First-principles data

amorphous In-Ga oxide (In:Ga = 3:1), O atom (bonded to 2 In and 2 Ga; 3.99 Å from the defect) at interstitial H (charge +1; as a hydroxyl; nearest metals Ga at 2.2 Å, In at 2.6 Å, In at 3.0 Å, Ga at 3.1 Å and In at 3.2 Å); r2SCAN meta-GGA (remark: such values missed their lab check; a learned potential made the glass); C_Q(¹⁷O): 2.68 MHz; ηQ: 0.58
In-Ga-O in the amorphous phase (In:Ga at. ratio 2:1), O atom (bonded to 2 In and 1 Ga; 2.81 Å from the defect) at an O vacancy holding two H (charge 0; as two H on metals; the missing O was bonded to 2 In and 2 Ga; nearest metals In at 1.9 Å, Ga at 2.1 Å, In at 2.1 Å, Ga at 2.9 Å and Ga at 3.4 Å); r2SCAN meta-GGA (remark: such values missed their lab check; a learned potential made the glass; includes a lasting rearrangement of the glass); C_Q(¹⁷O): 4.79 MHz; ηQ: 0.15
amorphous Ga-Zn oxide (Ga:Zn = 1:2), O atom (bonded to 4 Zn; 3.56 Å from the defect) at interstitial H (charge -1; as a hydroxyl; nearest metals Zn at 2.4 Å, Zn at 2.4 Å, Ga at 2.5 Å, Zn at 2.9 Å and Zn at 3.1 Å); HSE06 on r²SCAN geometries (remark: such values missed their lab check; a learned potential made the glass; metals trap two of the electrons, and in HSE06 such forms are almost never as stable as charge +1; includes a lasting rearrangement of the glass); C_Q(¹⁷O): 2.53 MHz
In-Ga-Zn oxide (amorphous, 2:3:1 metal atomic ratio), O atom (bonded to 2 In and 1 Ga; 3.22 Å from the defect) at an O vacancy holding one H (charge -1; as H on metal; the missing O was bonded to 1 In, 1 Ga and 2 Zn; nearest metals Zn at 1.8 Å, Zn at 1.9 Å, Ga at 2.1 Å, In at 2.4 Å and In at 3.4 Å); r2SCAN meta-GGA (remark: such values missed their lab check; a learned potential made the glass; metals trap two of the electrons, and in HSE06 such forms are almost never as stable as charge +1); C_Q(¹⁷O): 5.63 MHz; ηQ: 0.62